{"compound": "ZrTe2/monolayer SnS contact", "method": "r2SCAN+rVV10 with HSE06 band edges", "remark": "this method failed a lab check: a barrier's change between two contacts, against spectra", "electron barrier [eV]": 1.76, "hole barrier [eV]": 0.378}
{"compound": "fcc Al (111) on a hexagonal MoS2 (0001) substrate", "experiment": "Al on MoS2: Schottky barrier for electrons 7 meV (approximate, three layers thick, transistor contact)", "method": "r2SCAN+rVV10 with HSE06 band edges", "remark": "this method failed a lab check: a barrier's change between two metals on one substrate", "electron barrier [eV]": 0.47, "hole barrier [eV]": 0.97}
{"compound": "a-HfSiO4 with a crystalline RuTc metal gate", "method": "r2SCAN", "remark": "a learned potential made the glass; this method failed its lab check", "effective work function [eV]": 4.774}
{"compound": "a-Al2O3 with a crystalline NbRu metal gate", "method": "r2SCAN", "remark": "a learned potential made the glass; this method failed its lab check", "effective work function [eV]": 4.424}
{"compound": "cubic ScN (100) on top of hexagonal GaN (10-10)", "method": "r2SCAN+rVV10", "work of separation [J/m²]": 1.23, "shortest distance across [Å]": 2.11, "interface dipole [eV]": -1.18}
{"compound": "antifluorite Li2O (111) on top of rhombohedral PrAlO3 (0001)", "method": "r2SCAN+rVV10", "work of separation [J/m²]": 0.94, "shortest distance across [Å]": 1.89, "interface dipole [eV]": -0.58}
{"compound": "tetragonal Zr3GeO8 (001) on top of monoclinic BiVO4 (010)", "method": "r2SCAN+rVV10", "work of separation [J/m²]": 2.11, "shortest distance across [Å]": 2.21, "interface dipole [eV]": -0.15}
{"compound": "film of hexagonal MoSe2 (0001) on cuprite Cu2O (111)", "method": "r2SCAN+rVV10 with HSE06 band edges", "valence offset (film less substrate) [eV]": -0.09, "conduction offset (film less substrate) [eV]": -0.65}
{"compound": "a-Zr0.9Sc0.1O1.95/InAs interface", "method": "r2SCAN with hybrid band edges", "remark": "a learned potential made the glass; this method failed its lab check", "electron barrier [eV]": 2.881, "hole barrier [eV]": 2.504}
{"compound": "orthorhombic Nb3B4 (001) on top of cubic YP (100)", "method": "r2SCAN+rVV10", "work of separation [J/m²]": 2.41, "shortest distance across [Å]": 2.54, "contact potential [eV]": 0.18}
{"compound": "fluorite CaF2 (110) on top of tetragonal ZnSnP2 (110)", "method": "r2SCAN+rVV10", "work of separation [J/m²]": 0.79, "shortest distance across [Å]": 2.13, "interface dipole [eV]": -1.97}
{"compound": "a-Y0.6B0.4O1.5/Si interface", "method": "r2SCAN", "remark": "a learned potential made the glass; this method failed its lab check", "insulator density [g/cm³]": 4.194, "insulator's optical permittivity": 3.254}